We ran HSE06@PBE on an atomically thin sheet of CdF₂ and found that its calculated minimum direct energy gap is 5.878 eV.
We ran r2SCAN+D3(BJ) on HfNbS₄ (space group C2/m, No. 12) and found that its enthalpy of formation is -1.52 eV atom⁻¹.
When Fe3CuO (space group Pm-3m) is calculated with PBEsol, the enthalpy of formation is -0.18 eV atom⁻¹.
We ran r2SCAN+D3(BJ) on Ti₃PtS₈ (space group P3̄m1, No. 164) (cell parameters taken from Hf₃PtS₈) (remark: doubtful) and found that its hole effective mass mh* harmonically averaged over directions is 1.169 m_0.
We ran PBEsol on Cs2CuF4 (space group I4/mmm) and found that its enthalpy of formation is -2.26 eV atom⁻¹.
We ran SCAN+rVV10 on Pt₂Au (space group Fd3̄m, No. 227) and found that its calculated band-gap energy is 0.00 eV.
We ran MACE-MPA-0 (machine-learned potential) on Fe₄PdAl₅ (space group P4/mmm, No. 123) and found that its incompressibility is 146 GPa.
When thiourea (CH₄N₂S) (space group Pnma, No. 62) is calculated with r2SCAN+D3(BJ), the conduction-band effective mass is 1.45 m_0.